Crystal & Symmetry & Method & Computed band gap with spin-orbit coupling [eV] \\
\hline
CaBi$_3$S$_6$ & P2$_1$/m & HSE06 & 0.00 \\